Within r2SCAN, vacancy-mediated migration of gold in W2C [P-31m] (replacing tungsten, with a tungsten-site vacancy as its partner) (remark: not checked against measurements) is found to have a solute–vacancy binding energy (positive = attractive) of 0.71 eV.
Vacancy-mediated migration of osmium in WC [P-6m2] (replacing tungsten, with a tungsten-site vacancy as its partner) was studied in r2SCAN (remark: not checked against measurements), where its solute–vacancy binding energy (positive = attractive) equals 0.37 eV.
Vacancy-mediated migration of lanthanum in MoN [Pnma] (on the Mo site, paired with a V_Mo, axes b < c < a) was studied in RPBE on r²SCAN geometries (remark: not checked against measurements; the perfect host can distort, which makes this less sure; a structure wasn't relaxed in its final electronic state), where its solute–vacancy binding energy (positive = attractive) equals 1.52 eV.
In migration by the vacancy mechanism in HfC [Fm-3m] (on Hf's site, paired with a vacancy of Hf) was studied in PBEsol on r²SCAN geometries (remark: not checked against measurements; a lower resting form isn't counted), where its solute–vacancy binding energy (positive = attractive) equals 1.89 eV.
Vacancy-mediated migration of potassium in IrO2 [P42/mnm] (replacing iridium, with an iridium-site vacancy as its partner) was studied in RPBE on r²SCAN geometries (remark: not checked against measurements; a structure wasn't relaxed in its final electronic state; the host rearranges differently round the pair and the lone vacancy), where its solute–vacancy binding energy (positive = attractive) equals 0.54 eV.
Within RPBE on r²SCAN geometries, Ca migration by the vacancy mechanism in HfB2 [P6/mmm] (on Hf's site, paired with a vacancy of Hf) (remark: not checked against measurements; may not be converged with the cell's size) is found to have a solute–vacancy binding energy (positive = attractive) of -0.33 eV.
Within r2SCAN, Mn migration by the vacancy mechanism in VN [P-6m2] (on N's site, paired with a vacancy of N) (remark: not checked against measurements) is found to have a solute–vacancy binding energy (positive = attractive) of 0.46 eV.
Within r2SCAN, Re migration by the vacancy mechanism in WSi2 [I4/mmm] (on W's site, paired with a vacancy of W) (remark: not checked against measurements; may not be converged with the cell's size; a structure wasn't relaxed in its final electronic state) is found to have a solute–vacancy binding energy (positive = attractive) of 0.12 eV.
Within r2SCAN, vacancy-mediated migration of germanium in PtAl2 [Fm-3m] (replacing aluminum, with an aluminum-site vacancy as its partner) (remark: not checked against measurements) is found to have a solute–vacancy binding energy (positive = attractive) of 0.19 eV.
Within r2SCAN, vacancy-mediated migration of cadmium in OsAl [Pm-3m] (replacing aluminum, with an aluminum-site vacancy as its partner) (remark: not checked against measurements; in the lowest pair an atom of Os has filled the Al vacancy and left its own site empty) is found to have a solute–vacancy binding energy (positive = attractive) of 0.78 eV.
Os migration by the vacancy mechanism in NbSi2 [P6222] (on Nb's site, paired with a vacancy of Nb) was studied in optB86b-vdW on r²SCAN geometries (remark: not checked against measurements), where its solute–vacancy binding energy (positive = attractive) equals 0.42 eV.
Ru migration by the vacancy mechanism in Ni2Al3 [P-3m1] (on Al's site, paired with a vacancy of Al) was studied in r2SCAN (remark: not checked against measurements; the host rearranges differently round the pair and the lone vacancy; in the lowest pair an atom of Ni has filled the Al vacancy and left its own site empty), where its solute–vacancy binding energy (positive = attractive) equals 0.45 eV.
Os migration by the vacancy mechanism in TaN [P-6m2] (on N's site, paired with a vacancy of N) was studied in PBEsol on r²SCAN geometries (remark: not checked against measurements; may not be converged with the cell's size), where its solute–vacancy binding energy (positive = attractive) equals 2.41 eV.
Within r2SCAN, vacancy-mediated migration of titanium in V2AlC [P63/mmc] (replacing aluminum, with an aluminum-site vacancy as its partner) (remark: not checked against measurements) is found to have a solute–vacancy binding energy (positive = attractive) of -0.01 eV.
Within optB86b-vdW on r²SCAN geometries, vacancy-mediated migration of indium in TaSi2 [P6222] (replacing silicon, with a silicon-site vacancy as its partner) (remark: not checked against measurements) is found to have a solute–vacancy binding energy (positive = attractive) of 0.23 eV.
Vacancy-mediated migration of hafnium in ZrN [Fm-3m] (replacing zirconium, with a zirconium-site vacancy as its partner) was studied in RPBE on r²SCAN geometries (remark: not checked against measurements), where its solute–vacancy binding energy (positive = attractive) equals 0.05 eV.
Within PBEsol on r²SCAN geometries, vacancy-mediated migration of zirconium in Ti5Si3 [P63/mcm] (replacing titanium, with a titanium-site vacancy as its partner) (remark: not checked against measurements; a structure wasn't relaxed in its final electronic state) is found to have a solute–vacancy binding energy (positive = attractive) of 0.02 eV.
Within r2SCAN, vacancy-mediated migration of sodium in V2N [P-31m] (occupying the V lattice site, associated with a missing V atom) (remark: not checked against measurements) is found to have a solute–vacancy binding energy (positive = attractive) of 0.88 eV.
Vacancy-mediated migration of iron in Nb4N3 [I4/mmm] (replacing niobium, with a niobium-site vacancy as its partner) was studied in optB86b-vdW on r²SCAN geometries (remark: not checked against measurements), where its solute–vacancy binding energy (positive = attractive) equals 0.03 eV.
Vacancy-mediated migration of beryllium in TaC [Fm-3m] (replacing carbon, with a carbon-site vacancy as its partner) was studied in r2SCAN (remark: not checked against measurements), where its solute–vacancy binding energy (positive = attractive) equals 0.10 eV.
Vacancy-mediated migration of calcium in Ta2N [P-31m] (replacing tantalum, with a tantalum-site vacancy as its partner) was studied in r2SCAN (remark: not checked against measurements), where its solute–vacancy binding energy (positive = attractive) equals 0.24 eV.
Vacancy-mediated migration of indium in TiAlN2 [I41/amd] (atomically ordered alloy, impurity substituting for nitrogen and paired with a vacant nitrogen site) was studied in RPBE on r²SCAN geometries (remark: not checked against measurements), where its solute–vacancy binding energy (positive = attractive) equals 1.54 eV.
Y migration by the vacancy mechanism in RuTi [Pm-3m] (on Ti's site, paired with a vacancy of Ti) was studied in RPBE on r²SCAN geometries (remark: not checked against measurements), where its solute–vacancy binding energy (positive = attractive) equals 0.19 eV.
Within RPBE on r²SCAN geometries, vacancy-mediated migration of chromium in IrAl [Pm-3m] (replacing aluminum, with an aluminum-site vacancy as its partner) (remark: not checked against measurements) is found to have a solute–vacancy binding energy (positive = attractive) of -0.08 eV.
Be migration by the vacancy mechanism in TiAl3 [I4/mmm] (on Al's site, paired with a vacancy of Al) was studied in optB86b-vdW on r²SCAN geometries (remark: not checked against measurements; the host rearranges differently round the pair and the lone vacancy; in the lowest pair an atom of Ti has filled the Al vacancy and left its own site empty), where its solute–vacancy binding energy (positive = attractive) equals 0.16 eV.
Within PBEsol on r²SCAN geometries, vacancy-mediated migration of chromium in Ti2AlC [P63/mmc] (replacing aluminum, with an aluminum-site vacancy as its partner) (remark: not checked against measurements) is found to have a solute–vacancy binding energy (positive = attractive) of 0.07 eV.
Vacancy-mediated migration of osmium in Ti [P63/mmc] (replacing titanium, with a titanium-site vacancy as its partner) was studied in optB86b-vdW on r²SCAN geometries (remark: not checked against measurements), where its solute–vacancy binding energy (positive = attractive) equals 0.30 eV.
Vacancy-mediated migration of gold in TiTaN2 [I41/amd] (atomically ordered alloy, impurity substituting for nitrogen and paired with a vacant nitrogen site) was studied in RPBE on r²SCAN geometries (remark: not checked against measurements), where its solute–vacancy binding energy (positive = attractive) equals 0.45 eV.
Mo migration by the vacancy mechanism in Ni3Si [Pm-3m] (on Ni's site, paired with a vacancy of Ni) was studied in RPBE on r²SCAN geometries (remark: not checked against measurements), where its solute–vacancy binding energy (positive = attractive) equals 0.23 eV.
Within PBEsol on r²SCAN geometries, Ta migration by the vacancy mechanism in MoP [P-6m2] (on Mo's site, paired with a vacancy of Mo) (remark: not checked against measurements; a structure wasn't relaxed in its final electronic state) is found to have a solute–vacancy binding energy (positive = attractive) of 0.06 eV.
Within optB86b-vdW on r²SCAN geometries, vacancy-mediated migration of lithium in Ta2C [P-3m1] (replacing tantalum, with a tantalum-site vacancy as its partner) (remark: not checked against measurements) is found to have a solute–vacancy binding energy (positive = attractive) of 1.00 eV.
Within optB86b-vdW on r²SCAN geometries, Si migration by the vacancy mechanism in ScAl [Pm-3m] (starting from Si on Sc's site and a vacancy of Sc, whose lowest pair has Si moved to Al's site) (remark: not checked against measurements; may not be converged with the cell's size; the host rearranges differently round the pair and the lone vacancy) is found to have a solute–vacancy binding energy (positive = attractive) of 0.48 eV.